optB88-vdW//rev-vdW-DF2 gives Br loss from adsorbed ScBr3 to give ScBr2* and Br* on the Al/Sc termination of Al3Sc(111) after preadsorption of 5.2 C2H5/nm² (in-plane cell area 1.16 nm²) (remark: the same calculation in rev-vdW-DF2 missed its lab check on clean surfaces' barriers; the layer rearranges into a higher form than its reference, and a lower one may exist; getting through the layer probably has a higher barrier; it binds differently on the clean surface) an ETS(covered) − ETS(clean), both relative to the gas phase of 1.92 eV.
rev-vdW-DF2 gives the dissociation of adsorbed cyclo[C(CH3)(SiI3)CHCHCHCH] into adsorbed cyclo[C(CH3)(SiI2)CHCHCHCH] and adsorbed I on the Si-terminated (210) surface of HfSi (cell axes ordered b < c < a) (remark: not checked against measurements; an adsorbate has partly split) a ΔEr (each adsorbed species calculated separately) of -1.60 eV.
r²SCAN+rVV10 gives AlN(0001) with 1.0 × 10¹⁴ HF/cm² adsorbed on an initial termination of 75% Al–OH and 25% Al–H2O (surface area of 1.00 nm² per cell) (remark: a rebuilt layer, which a real surface needn't reach; the polar slab has an unscreened field; the starting surface has a lower form) a mean Bader charge before modification of surface N bonded to 1 H of the added atoms of -2.49 e, a post-modification mean Bader charge of surface N bound to 1 added H of -2.00 e, an average initial length of the N–Al back bonds left unbroken by the modification, for surface N atoms that bond to 1 added H of 1.890 Å and an average length of the unbroken N–Al back bonds after surface modification, for surface N atoms with 1 added H attached of 1.901 Å.
r2SCAN predicts that Cu_Al at the Al core of the 90° Shockley partial dislocation in aluminum arsenide in #216 (Burgers vector 1/6⟨112⟩, line along ⟨110⟩, glide plane (111), core structure: glide set, with the double-period reconstruction, one defect per 16.1 Å of line) (remark: this method missed its lab check in Si) has a defect–dislocation interaction energy at defect charge q = 0, with attraction counted as positive of 1.99 eV.
HSE06 on r²SCAN geometries gives carbon interstitial at the extrinsic Frank partial in carbon in #227 (Burgers vector 1/3⟨111⟩, line along ⟨110⟩, fault plane (111), core structure: 5/7 ring, with every atom fourfold, one defect per 10.1 Å of line) (remark: the same calculation in r2SCAN missed its lab check in Si) a defect–dislocation binding energy at EF = EV + 0.15 eV, positive for attraction of 8.25 eV and a defect–dislocation binding energy at EF = EV + 4.24 eV, positive for attraction of 8.87 eV.
r2SCAN predicts that an As-vacancy complex in diamond-cubic germanium in #227 (at the measured lattice, charge -1, atom: Ge with 3 Ge at 2.45 to 2.46 Å and 1 As at 2.48 Å, 2.5 Å from the defect) (remark: the ground state's spin is unsure) has a QTAIM atomic charge of Ge in the ground state of 0.09 e and a change in Ge Bader charge relative to the perfect crystal of 0.09 e.
PBE0-D3(BJ) on r²SCAN+rVV10 geometries predicts that the reaction Na-O + HF → Na-F + H-O of one molecule with one Na-O bond in amorphous Na2Si2O5 network (single typical site, bond length 2.23 Å, first shell of target Na: 5 O, of leaving O: 1 Si and 3 Na, angles to the bond at O: 97°, 97°, 134°) (remark: a learned potential made the glass) has a calculated zone-centre energy gap of the cell prior to the molecule's arrival of 6.20 eV.
PBEsol ΔSCF on HSE06 geometries predicts that a Ge atom (bonded to 1 O at 1.84 Å and 3 Ge at 2.49 to 2.55 Å; 0.0 Å from the defect's centre; 0.3 Å into the Ge from the interface) at a Ge dangling bond (backed by three Ge) (charge +1; 0.3 Å into the Ge from the interface) in a stack of Al2O3 layer on the (001) surface of germanium (remark: atoms' shifts narrowly missed their lab check; one small model of the interface; includes a wider rearrangement of the stack; a final state kept from drawing electrons into an empty level) has a Ge 2p CLS vs. the same atom with the defect absent of 1.01 eV, an initial-state component of the Ge 2p CLS vs. the same atom in the defect-free cell of 0.92 eV and a final-state contribution to the Ge 2p core-level shift relative to the same atom without the defect of 0.09 eV.